Simulation summary

## amorphous SiO2 with 4.1 OH per nm², reaction CCTBA → Co2(CO)5(C6H10)* + CO (CCTBA = dicobalt hexacarbonyl tert-butylacetylene), 1.45 nm² cell
r2SCAN+rVV10 results
remark: one patch of a glass that a learned potential made; the slab has a lower form
length of the Co-O bond created by the reaction, measured in the product: 2.09 angstrom

## OH-terminated wz-CoO(0001), 5.7 bridge-bonded OH per nm², a model for cobalt's native oxide, reaction OH* + Hacac → acac* + H2O (Hacac = acetylacetone (enol)), cell footprint 1.40 nm²
r2SCAN+rVV10 results
length of the Co-O bond created by the reaction, measured in the product: 2.12 angstrom

## a-Al2O3 with a surface OH coverage of 7.2 per nm², reaction CoCp(CO)2 → Co(C5H5)(CO)* + CO (CoCp(CO)2 = dicarbonyl(cyclopentadienyl)cobalt), cell footprint 1.11 nm²
r2SCAN+rVV10 results
remark: one patch of a glass that a learned potential made; the slab has a lower form
length of the Co-O bond created by the reaction, measured in the product: 1.94 angstrom